{"formula": "Hf3SnO8", "sg": "P2", "case": "Nb on Hf's site", "xc": "the study of a defect in HSE06 (on r²SCAN's structures)", "dopant donor level below the conduction-band bottom, by HSE06 [eV]": 1.52, "defect's acceptor level by HSE06, above the valence-band top [eV]": 4.81, "defect's deepest level by HSE06, from the nearer band edge [eV]": 1.52}